Simulation summary

amorphous InGaO_x (In/Ga = 2/1), O atom (bonded to 3 In and 1 Ga at 1.94 to 2.24 Å), defect-free quenched configuration #2 by HSE06 on r²SCAN geometries (remark: such values missed their lab check; a learned potential made the glass) → ¹⁷O quadrupolar coupling constant C_Q 2.47 MHz
In-Ga-Zn oxide (amorphous, 3:2:1 metal atomic ratio), O atom (bonded to 1 In, 1 Ga and 1 Zn at 1.81 to 2.07 Å), defect-free quenched configuration #2 by r²SCAN with semicore states (remark: such values missed their lab check; a learned potential made the glass) → ¹⁷O quadrupolar coupling constant C_Q 3.89 MHz
amorphous InGaZnO4, O atom (bonded to 1 In, 1 Ga and 2 Zn; 2.97 Å from the defect) at an O vacancy holding one H (charge +1; as H on metal; the missing O was bonded to 1 In and 2 Zn; nearest metals Zn at 2.0 Å, In at 2.1 Å, Zn at 2.3 Å, Ga at 2.8 Å and Ga at 3.0 Å) by LAK on r²SCAN geometries (remark: such values missed their lab check; a learned potential made the glass) → ¹⁷O quadrupolar coupling constant C_Q 3.30 MHz
amorphous GaZnO_x (Ga/Zn = 1/5), O atom (bonded to 2 Ga and 2 Zn; 3.12 Å from the defect) at an O vacancy (charge 0; the missing O was bonded to 4 Zn; nearest metals Zn at 1.6 Å, Zn at 1.7 Å, Zn at 1.7 Å, Zn at 1.9 Å and Zn at 3.7 Å) by LAK on r²SCAN geometries (remark: such values missed their lab check; a learned potential made the glass) → ¹⁷O quadrupolar coupling constant C_Q 2.24 MHz
amorphous In-Ga-Zn oxide (In:Ga:Zn = 5:1:3), O atom (bonded to 2 In and 2 Zn; 3.83 Å from the defect) at interstitial H (charge +1; as a hydroxyl; nearest metals Zn at 2.3 Å, In at 2.6 Å, In at 2.7 Å, In at 2.8 Å and In at 2.9 Å) by LAK on r²SCAN geometries (remark: such values missed their lab check; a learned potential made the glass) → ¹⁷O quadrupolar coupling constant C_Q 2.67 MHz
In-Ga-Zn oxide (amorphous, 1:3:6 metal atomic ratio), O atom (neighbours Ga at 1.86 Å (which has 4 O), Zn at 1.96 Å (4 O), In at 2.15 Å (6 O); 2.49 Å from the defect) at an O vacancy (charge +2; the missing O was bonded to 1 Ga and 3 Zn; nearest metals Zn at 2.1 Å, Ga at 2.3 Å, Zn at 2.5 Å, Zn at 2.6 Å and Zn at 3.1 Å) by r²SCAN (remark: such values missed their lab check; a learned potential made the glass; includes a lasting rearrangement of the glass; the sign means little, as η is near 1) → ¹⁷O quadrupolar coupling constant C_Q 4.39 MHz, quadrupolar asymmetry parameter ηQ 0.94
In-Ga-Zn oxide (amorphous, 2:2:1 metal atomic ratio), O atom (bonded to 1 In and 3 Ga; 3.90 Å from the defect) at interstitial H (charge -1; as a hydroxyl; nearest metals Zn at 2.5 Å, In at 2.7 Å, In at 2.8 Å, Ga at 2.9 Å and Zn at 2.9 Å) by r²SCAN (remark: such values missed their lab check; a learned potential made the glass; it may ionize in a larger cell; metals trap two of the electrons, and in HSE06 such forms are almost never as stable as charge +1; includes a lasting rearrangement of the glass) → ¹⁷O quadrupolar coupling constant C_Q 2.21 MHz, quadrupolar asymmetry parameter ηQ 0.42
amorphous InZnO_x (In/Zn = 1/3), O atom (bonded to 2 In and 2 Zn; 3.79 Å from the defect) at interstitial H (charge +1; as a hydroxyl; nearest metals Zn at 2.2 Å, Zn at 2.3 Å, In at 2.7 Å, In at 2.8 Å and Zn at 2.9 Å) by LAK on r²SCAN geometries (remark: such values missed their lab check; a learned potential made the glass) → ¹⁷O quadrupolar coupling constant C_Q 3.15 MHz
amorphous InZnO_x (In/Zn = 1/2), O atom (bonded to 2 In and 2 Zn; 3.87 Å from the defect) at interstitial H (charge -1; as a hydroxyl; nearest metals Zn at 2.3 Å, Zn at 2.4 Å, Zn at 2.5 Å, In at 2.8 Å and Zn at 3.0 Å) by LAK on r²SCAN geometries (remark: such values missed their lab check; a learned potential made the glass; metals trap two of the electrons, and in HSE06 such forms are almost never as stable as charge +1) → ¹⁷O quadrupolar coupling constant C_Q 2.58 MHz
amorphous InGaO_x (In/Ga = 1/2), O atom (of a hydroxyl; neighbours Ga at 1.87 Å (which has 5 O), In at 2.18 Å (6 O); H at 0.984 Å; 0.98 Å from the defect) at interstitial H (charge +1; as a hydroxyl; nearest metals Ga at 2.5 Å, Ga at 2.6 Å, In at 2.7 Å, Ga at 2.7 Å and In at 2.9 Å) by HSE06 on r²SCAN geometries (remark: such values missed their lab check; a learned potential made the glass; includes a lasting rearrangement of the glass) → ¹⁷O quadrupolar coupling constant C_Q 6.81 MHz, quadrupolar asymmetry parameter ηQ 0.37
In-Ga-Zn oxide (amorphous, 4:1:1 metal atomic ratio), O atom (bonded to 4 In at 2.13 to 2.29 Å) (the lower in coupling of 2 such), defect-free quenched configuration #4 by r²SCAN with semicore states (remark: such values missed their lab check; a learned potential made the glass) → ¹⁷O quadrupolar coupling constant C_Q -2.11 MHz
In-Ga-Zn oxide (amorphous, 2:1:2 metal atomic ratio), O atom (of a hydroxyl; neighbours Zn at 2.03 Å (which has 5 O), In at 2.10 Å (5 O), Zn at 2.32 Å (6 O); H at 0.990 Å; 0.99 Å from the defect) at an O vacancy holding two H (charge +2; as one H on metal and a hydroxyl; the missing O was bonded to 3 In and 1 Ga; nearest metals Ga at 1.8 Å, In at 2.3 Å, In at 2.5 Å, In at 2.5 Å and Ga at 3.6 Å) by HSE06 on r²SCAN geometries (remark: such values missed their lab check; a learned potential made the glass; the sign means little, as η is near 1) → ¹⁷O quadrupolar coupling constant C_Q 5.09 MHz, quadrupolar asymmetry parameter ηQ 0.96
amorphous Ga2O3, O atom (bonded to 3 Ga; 2.87 Å from the defect) at an O vacancy holding one H (charge +1; as H on metal; the missing O was bonded to 3 Ga; nearest metals Ga at 1.8 Å, Ga at 1.9 Å, Ga at 2.4 Å, Ga at 3.3 Å and Ga at 3.6 Å) by LAK on r²SCAN geometries (remark: such values missed their lab check; a learned potential made the glass) → ¹⁷O quadrupolar coupling constant C_Q 4.98 MHz
amorphous In-Ga-Zn oxide (In:Ga:Zn = 4:2:3), O atom (bonded to 1 In and 2 Zn; 3.91 Å from the defect) at an O vacancy holding one H (charge +1; as H on metal; the missing O was bonded to 2 In and 2 Zn; nearest metals In at 2.0 Å, Zn at 2.2 Å, In at 2.3 Å, Zn at 2.6 Å and In at 3.4 Å) by LAK on r²SCAN geometries (remark: such values missed their lab check; a learned potential made the glass) → ¹⁷O quadrupolar coupling constant C_Q 4.41 MHz
In-Ga-Zn oxide (amorphous, 2:1:1 metal atomic ratio), O atom (bonded to 1 In, 1 Ga and 1 Zn; 3.07 Å from the defect) at an O vacancy holding one H (charge +1; as H on metal; the missing O was bonded to 1 In and 2 Ga; nearest metals Ga at 1.8 Å, In at 2.0 Å, Ga at 2.7 Å, Zn at 3.2 Å and In at 3.3 Å) by HSE06 on r²SCAN geometries (remark: such values missed their lab check; a learned potential made the glass) → ¹⁷O quadrupolar coupling constant C_Q 5.71 MHz
amorphous InZnO_x (In/Zn = 1/5), O atom (bonded to 1 In and 3 Zn; 3.55 Å from the defect) at interstitial H (charge +1; as a hydroxyl; nearest metals Zn at 2.4 Å, Zn at 2.4 Å, Zn at 2.6 Å, Zn at 2.7 Å and Zn at 2.7 Å) by LAK on r²SCAN geometries (remark: such values missed their lab check; a learned potential made the glass) → ¹⁷O quadrupolar coupling constant C_Q 1.82 MHz
amorphous GaZnO_x (Ga/Zn = 2/1), O atom (bonded to 2 Ga and 1 Zn; 2.56 Å from the defect) at an O vacancy (charge +2; the missing O was bonded to 3 Ga; nearest metals Ga at 2.4 Å, Ga at 2.5 Å, Ga at 2.6 Å, Ga at 2.8 Å and Zn at 3.0 Å) by r²SCAN (remark: such values missed their lab check; a learned potential made the glass; includes a lasting rearrangement of the glass) → ¹⁷O quadrupolar coupling constant C_Q 5.29 MHz, quadrupolar asymmetry parameter ηQ 0.32
In-Ga-Zn oxide (amorphous, 2:1:3 metal atomic ratio), O atom (bonded to 2 In and 1 Zn at 1.96 to 2.21 Å), defect-free quenched configuration #1 by LAK on r²SCAN geometries (remark: such values missed their lab check; a learned potential made the glass) → ¹⁷O quadrupolar coupling constant C_Q 4.64 MHz
In-Ga-Zn oxide (amorphous, 3:1:1 metal atomic ratio), O atom (bonded to 3 In and 1 Zn; 3.19 Å from the defect) at an O vacancy (charge +2; the missing O was bonded to 2 In, 1 Ga and 1 Zn; nearest metals Zn at 2.1 Å, In at 2.5 Å, In at 2.5 Å, Ga at 2.7 Å and In at 3.5 Å) by r²SCAN (remark: such values missed their lab check; a learned potential made the glass; includes a lasting rearrangement of the glass) → ¹⁷O quadrupolar coupling constant C_Q -2.41 MHz, quadrupolar asymmetry parameter ηQ 0.51
amorphous In-Zn oxide (In:Zn = 1:1), O atom (bonded to 3 In and 1 Zn; to 2 In and 2 Zn without the defect; 2.53 Å from the defect) at interstitial H (charge -1; as H on metal; nearest metals Zn at 1.6 Å, In at 1.9 Å, Zn at 2.4 Å, Zn at 2.7 Å and In at 2.8 Å) by LAK on r²SCAN geometries (remark: such values missed their lab check; a learned potential made the glass; usually not the lowest form at this charge) → ¹⁷O quadrupolar coupling constant C_Q -2.86 MHz
amorphous InGaO_x (In/Ga = 1/1), O atom (bonded to 1 In and 3 Ga at 1.88 to 2.15 Å), defect-free quenched configuration #1 by r²SCAN (remark: such values missed their lab check; a learned potential made the glass) → ¹⁷O quadrupolar coupling constant C_Q -2.55 MHz, quadrupolar asymmetry parameter ηQ 0.46
In-Ga-Zn oxide (amorphous, 3:1:2 metal atomic ratio), O atom (bonded to 3 In; 3.26 Å from the defect) at an O vacancy (charge 0; the missing O was bonded to 2 In, 1 Ga and 1 Zn; nearest metals In at 1.5 Å, In at 1.7 Å, Ga at 2.3 Å, Zn at 2.9 Å and Ga at 3.4 Å) by LAK on r²SCAN geometries (remark: such values missed their lab check; a learned potential made the glass; includes a lasting rearrangement of the glass) → ¹⁷O quadrupolar coupling constant C_Q 3.81 MHz
amorphous InGaO_x (In/Ga = 1/5), O atom (bonded to 2 In and 1 Ga; 3.86 Å from the defect) at an O vacancy holding two H (charge +2; as one H on metal and a hydroxyl; the missing O was bonded to 1 In and 3 Ga; nearest metals Ga at 1.9 Å, Ga at 2.2 Å, Ga at 2.3 Å, In at 2.5 Å and Ga at 3.6 Å) by HSE06 on r²SCAN geometries (remark: such values missed their lab check; a learned potential made the glass) → ¹⁷O quadrupolar coupling constant C_Q 5.85 MHz
amorphous In-Ga-Zn oxide (In:Ga:Zn = 1:3:2), O atom (bonded to 2 In and 1 Ga at 1.84 to 2.19 Å), defect-free, quenched sample 1 by HSE06 on r²SCAN geometries (remark: such values missed their lab check; a learned potential made the glass) → ¹⁷O quadrupolar coupling constant C_Q 3.94 MHz
amorphous In2O3, O atom (bonded to 3 In at 2.08 to 2.11 Å), defect-free quenched configuration #1 by HSE06 on r²SCAN geometries (remark: such values missed their lab check; a learned potential made the glass) → ¹⁷O quadrupolar coupling constant C_Q 4.75 MHz
amorphous Ga-Zn oxide (Ga:Zn = 5:1), O atom (bonded to 3 Ga; 3.41 Å from the defect) at interstitial H (charge -1; as H on metal; nearest metals Ga at 1.6 Å, Ga at 2.4 Å, Ga at 2.9 Å, Ga at 3.0 Å and Zn at 3.1 Å) by HSE06 on r²SCAN geometries (remark: such values missed their lab check; a learned potential made the glass; usually not the lowest form at this charge) → ¹⁷O quadrupolar coupling constant C_Q 6.57 MHz